Computed values

Within HSE06-D3(BJ)//r2SCAN+rVV10 with a ωB97M-V cluster correction, the etch step (*NH)(*O)2SiF + HF(g) + NH3(g) → (*NH)(*O)SiF2 + *OH + NH3(g) (HF breaking the Si-O back bond, with NH3 as the proton's relay; NH in place of one of the site's O neighbours) on α-cristobalite SiO2(101) with 4.9 single silanols per nm² (1.63 nm² cell) (remark: not checked against measurements; a lower adsorbed state, with the proton already passed, may exist) is found to have a co-adsorption energy of both molecules before reaction (negative if bound) of -1.31 eV. the aqueous cleavage of the Al-O bond of Al(OH)2(H2O)-OSi(OH)3 (a cluster model of a silicate of Al) by HF2⁻ with NH4⁺ (3 further explicit waters, etchant at 1 mol/L, its parts already together, a path on which the metal first binds the new group) was studied in LC-ωPBE-D3(BJ)/SMD//B3LYP-D4 (remark: this method missed its lab check; includes the metal's uptake of water; the metal may hold too few waters; forms with a further bridge, which can be much lower, were left out), where its Gibbs energy of the reactant complex relative to the separated reactants (25 °C) equals -21.0 kJ/mol, its Gibbs energy of the first transition state relative to the separated reactants (Al-F forms and H transfer, 25 °C) equals 3.1 kJ/mol, its Gibbs energy of the first intermediate relative to the separated reactants (with the bond whole and a new group other than water on the metal, 25 °C) equals -46.5 kJ/mol, its Gibbs energy of the second transition state relative to the separated reactants (Al-F forms, 25 °C) equals -23.8 kJ/mol, its Gibbs energy of the second intermediate relative to the separated reactants (with the bond whole and a new group other than water on the metal, 25 °C) equals -80.6 kJ/mol and its Gibbs energy of the third transition state relative to the separated reactants (H transfer, 25 °C) equals -25.8 kJ/mol. polar Pca2₁ orthorhombic ZrO2 ((011)-oriented film, ε = 0% (biaxial), monodomain, x1 along the long cell axis, x3 along P referenced to fluorite) was studied in r2SCAN (remark: not checked against measurements), where its elastic constant C44 equals 86 GPa, its elastic constant C55 equals 84 GPa and its elastic constant C66 equals 122 GPa. Within optB88-vdW//r2SCAN+rVV10, an inhibitor layer of butanethiol (bound by BuSH + Cl* → C4H9S* + HCl) on dimerized Si(100)-(2×1) surface saturated with one Cl atom per dimer atom (in-plane cell area 1.18 nm²) (remark: r2SCAN+rVV10 missed its lab check on layers' densities and losses; this layer may not form) is found to have a reaction energy per added molecule (from 5.1 to 5.9 per nm²) of 0.38 eV. the N(CH3)3* + O* → CH3N(CH2)CH3* + OH* step on the (110) surface of Mo was studied in r2SCAN+rVV10//rev-vdW-DF2 (remark: not checked against measurements), where its reaction energy (each species adsorbed separately) equals 0.33 eV. Cu at the coincidence interface of Rh(111) with β-Si3N4(0001) (most stable site, one solute atom per 1.56 nm², matched at 25:3 surface cells, rotated by 30°, Si3N4 strained by 2% and 2%) was studied in r2SCAN (remark: an idealized interface, with no sites tried inside the Si3N4), where its shortest Cu-Rh distance from the solute equals 2.58 Å, its shortest Cu-Si distance from the solute equals 2.99 Å, its shortest Cu-N distance from the solute equals 3.03 Å, its Bader charge of the Cu solute equals 0.26 e, its Hirshfeld magnetic moment of the Cu solute equals 0.00 μB and its Voronoi volume of the Cu solute equals 15.2 Å³. the gas-phase dissociative ionization e⁻ + SbCl5 → SbCl4 + Cl⁺ + 2 e⁻ was studied in ωB97M-V//ωB97X-D3(BJ) (remark: not checked against measurements), where its thermochemical threshold energy at 0 K equals 15.39 eV. A free-standing (110) slab, 0.68 nm thick, of WSi2 [I4/mmm] (3 layers of atoms, upper face decorated with ordered hydrogen adatoms (5.6 nm⁻²), J ∥ [1-1-1], T = 300 K) was studied in PBEsol on rescaled r2SCAN geometries (remark: not checked against measurements), where its ballistic conductance per width (Fermi level shifted by -0.2 eV) equals 6.94 G₀/nm, its ballistic conductance per width (Fermi level shifted by -0.1 eV) equals 6.95 G₀/nm, its ballistic conductance per width (Fermi level shifted by +0.1 eV) equals 4.53 G₀/nm and its ballistic conductance per width (Fermi level shifted by +0.2 eV) equals 4.45 G₀/nm. the gas-phase dissociative electron attachment e⁻ + Ta(NtBu)H2 → Ta(NtBu)H + H⁻ was studied in PBE0-D3(BJ)//ωB97X-D3(BJ) (remark: not checked against measurements; a ground state's spin is unsure; lacks the spin-orbit correction), where its thermochemical threshold energy at 0 K equals 2.69 eV. Within rev-vdW-DF2//r2SCAN+rVV10, the reaction N(g) → N(surface) on Cu(100) + 7.9 N/nm² (adsorbed on the bare surface) (1.01 nm² slab cell) (remark: r2SCAN+rVV10 missed its lab check) is found to have a mean reaction energy (from zero up to this coverage) of -4.80 eV. oxygen vacancy in amorphous In–Zn–O (In:Zn = 1:3) (mean over 6 sampled sites with 2 In + 2 Zn around O, Fermi level at the conduction band bottom, relative to ½O2) was studied in HSE06 (remark: a learned potential made the glass; not checked against measurements), where its formation energy (charge +2) equals 2.64 eV. wurtzite GaN alloyed with Be at 2.08% of the metal sites and O at 2.08% of the non-metal sites (fully relaxed, single Ga47BeN47O SQS, single domain) was studied in LDA (remark: not checked against measurements), where its piezoelectric constant e33 equals 0.84 C/m², its piezoelectric constant e31 equals -0.40 C/m², its piezoelectric constant e15 equals -0.27 C/m² and its piezoelectric constant e31,f of a clamped film equals -0.60 C/m². Within PBEsol, Au_2 cluster on the clean Ta-terminated θ-TaN(0001) surface (putative global minimum, unreacted with the surface) (remark: the same calculation in r2SCAN+rVV10 missed its lab check) is found to have a binding energy per atom against isolated adatoms (positive if bound) of -0.01 eV, an energy to detach one atom as an isolated adatom of -0.03 eV, an energy per atom relative to the bulk metal of -0.86 eV and a binding energy per atom against free atoms (positive if bound) of 4.59 eV. Within RPBE//rev-vdW-DF2, CHNH* dissociation to CNH* + H* on the CoSi2(110) surface exposing both Co and Si (remark: not checked against measurements) is found to have a reaction energy (each species adsorbed separately) of 0.71 eV. the gas-phase reaction TaCl4(NiPr2) → TaCl4 + NiPr2 was studied in PBE0-D3(BJ), where its Ta-N distance to the leaving ligand in the reactant equals 1.898 Å, its total Wiberg-Mayer bond order to the leaving ligand equals 1.26, its relaxed force constant of the bond that breaks equals 452 N/m, its Bader charge on the leaving ligand in the reactant equals -0.27 e and its electronic dissociation energy to unrelaxed fragments equals 444 kJ/mol. interstitial N in a heterostructure of monoclinic HfO2(010) between Mo(110) electrodes (1.4 Å from the outermost electrode layer at interface 1, areal density 9.4×10¹³ cm⁻²) was studied in LAK (remark: one site in one model; only its sign was checked against measurements), where its shift of the electron barrier (positive if the effective work function rises) equals 0.08 eV. Σ5 (210)[001] symmetric tilt grain boundary of Cu3Au-type Al3Sc with substitutional Ni on Sc sites (0.89 at/nm² of solute) was studied in LAK + Landauer transport (remark: the same calculation in r2SCAN missed its lab check on pure metals' clean boundaries; may not be converged), where its specific resistance added to the clean boundary's equals 0.31 fΩ m², its specific resistance equals 1.87 fΩ m², its mean electron reflection probability equals 51.8 % and its Landauer conductance per area equals 0.2767 ×10¹⁵ S/m². Within harmonic transition-state theory on rev-vdW-DF2, the reaction chain-C6* → CCCC* + C2* on Ni/Si-terminated NiSi(111) (chain-C6: a chain of bare carbon atoms) (remark: this method missed its lab check on barriers; the surface itself rearranges; the saddle has no imaginary mode on a rigid slab; the barrier may be too low, as DFT didn't follow the whole path) is found to have a log10 of the forward rate constant in s⁻¹ (200 °C) of 0.4, a log10 of the forward rate constant in s⁻¹ (300 °C) of 2.7 and a log10 of the forward rate constant in s⁻¹ (400 °C) of 4.3. An ordered monolayer of the phosphonic acid C12H27O3P (R-PO(OH)2 → RPO3H* + ½ H2, R = dodecyl) on clean Ag(111) (packing density 4.63 molecules/nm², 1 per supercell) was studied in r2SCAN+rVV10 on rev-vdW-DF2 geometries (remark: not checked against measurements), where its reaction energy per molecule (from the uncoated surface and the gas, negative if favourable) equals -2.29 eV and its work function of the uncoated surface equals 4.53 eV. Within r2SCAN ΔSCF, Mg at a substitutional site next to interstitial H (Mg_C–H_i) in cubic diamond (C) (charge -1, atom: Mg with 1 H at 1.56 Å and 10 C at 1.78 to 2.51 Å, part of the defect) (remark: such values missed their lab check, which had only other elements; the frozen core may make Mg's shifts 10 to 20% too large) is found to have a core-level Mg 2p binding-energy shift (relative to Mg on C's site at charge -2) of 2.61 eV, an initial-state part of the Mg 2p shift (relative to Mg on C's site at charge -2) of 2.49 eV and a final-state (screening) part of the Mg 2p shift (relative to Mg on C's site at charge -2) of 0.12 eV. tetragonal (P42/nmc) Hf0.5Zr0.5O2 with Ge on 9.38% of the cation sites (stress-free, one quasi-random Zr15Hf14Ge3O64 cell) was studied in HSE06 (remark: the same calculation in r2SCAN+rVV10 missed its lab check; the tetragonal cell is distorted, and is tetragonal only on average; functionals disagree widely), where its mean static permittivity (at fixed strain) equals 35.7, its lowest principal static permittivity (at fixed strain) equals 18.0, its middle principal static permittivity (at fixed strain) equals 41.3 and its highest principal static permittivity (at fixed strain) equals 47.6. Within PBE0-D3(BJ), the gas-phase reaction ZnHF → Zn + HF is found to have a magnitude of the transition state's imaginary frequency of 1144 cm-1, a Zn-H distance in the transition state (breaking bond) of 1.585 Å, a Zn-F distance in the transition state (breaking bond) of 1.935 Å and a F-H distance in the transition state (forming bond) of 1.590 Å. The removal of one surface atom as Ge(g) on initially unpassivated, dimerized germanium (100) in the buckled p(2×2) structure, after adsorbing 3.1 nitrogen atoms per nm² (1.28 nm² slab cell) was studied in r2SCAN+rVV10 (remark: not checked against measurements; a rebuilt layer, which a real surface needn't reach; an upper bound), where its removal energy (at the easiest site found, with any ligands taken from the surface) equals 4.92 eV. Within PBE0-D3(BJ)//ωB97X-D3(BJ), the gas-phase ion-pair formation e⁻ + AlHF → AlF⁺ + H⁻ + e⁻ (remark: not checked against measurements) is found to have a thermochemical threshold energy at 0 K of 10.44 eV. gaseous RuH(PF3)3 (name: hydridotris(trifluorophosphine)ruthenium) was studied in ωB97M-V without VV10//ωB97X-D3(BJ) (remark: not checked against measurements), where its mean static electronic polarizability equals 16.1 Å³. adsorbed W cluster of size n = 6 on an isolated MoS2 monolayer with a 1/16 fraction of S vacancies in its top S plane (putative global minimum, unreacted with the surface) was studied in r2SCAN+rVV10 (remark: this method missed its lab check; each separated part has a vacancy of its own; the program warned about an electronic state), where its binding energy per atom against isolated adatoms (positive if bound) equals 0.79 eV. CH3NCH2 adsorbed on the Hf/N termination of HfN(100) was studied in optB88-vdW//rev-vdW-DF2 (remark: the same calculation in rev-vdW-DF2 missed its lab check on binding energies; the program warned about an electronic state), where its harmonic free energy of adsorption at 10 Pa (200 °C) equals -0.90 eV, its harmonic free energy of adsorption at 10 Pa (300 °C) equals -0.64 eV and its harmonic free energy of adsorption at 10 Pa (400 °C) equals -0.39 eV. the aqueous cleavage of the Si-O bond of Si(OH)3-OH by HO2⁻ (keeping its O-O bond) (3 further explicit waters, etchant at 1 mol/L, associative path) was studied in ωB97M-V/SMD//B3LYP-D4 (remark: this method missed its lab check), where its Gibbs energy of the reactant complex relative to the separated reactants (25 °C) equals -9.2 kJ/mol, its Gibbs energy of the first transition state relative to the separated reactants (Si-O forms, 25 °C) equals 27.1 kJ/mol, its Gibbs energy of the intermediate relative to the separated reactants (adduct, 25 °C) equals 9.5 kJ/mol, its Gibbs energy of the second transition state relative to the separated reactants (Si-O breaks and H transfer, 25 °C) equals 50.1 kJ/mol and its Gibbs energy of the product complex relative to the separated reactants (25 °C) equals 2.4 kJ/mol. wurtzite AlN with Sc on 16.7% of the cation sites ((0001) film at 0% biaxial strain, one quasi-random Al40Sc8N48 cell, uniform polarization reversal through the layered hexagonal structure) was studied in r2SCAN (remark: not checked against measurements), where its switching barrier equals 337.5 meV per formula unit and its energy of the reversed state relative to the start, with the dopants left in place equals 1.1 meV per formula unit. An ordered alloy formed by replacing 1 out of every 8 Al atoms with B in AlN [P63mc] (hexagonal wurtzite, P3m1-symmetric Al7BN8 cell with no net charge, stretched along [0001], free of lateral and shear stress) was studied in r2SCAN (remark: past the peak, where the crystal may have given way), where its distance between the B-N neighbours that the load stretches most (at 9.1% tensile strain) equals 2.276 Å. VF4(H2O)2²⁻ (aq) (distorted octahedral, quartet) was studied in ωB97M-V/SMD//B3LYP-D4 with no outer waters, where its intrinsic atomic orbital charge on V equals 1.16 e, its mean intrinsic atomic orbital charge per F ligand equals -0.80 e, its mean intrinsic atomic orbital charge per water ligand equals 0.03 e, its intrinsic atomic orbital charge on the most positive H equals 0.415 e and its spin population on V equals 2.90. Within r2SCAN+rVV10, one HF molecule in Si42C10O64 model of amorphous silicon oxycarbide containing 9 at.% carbon and no hydrogen (at the top of the barrier for crossing a ring of 7 Si and 7 O at one periodic cell's bottleneck, centred 2.3 Å from the nearest atom of the undisturbed structure, closest gas–glass contact H–O 1.57 Å) (remark: the glass is a bond-switching model; for the intact gas, which may also react with the glass) is found to have a Bader charge of the molecule of -0.05 e, a bond length in the molecule of 0.955 Å, a largest displacement of an atom of the glass of 0.21 Å and a strain energy of the glass of 0.16 eV.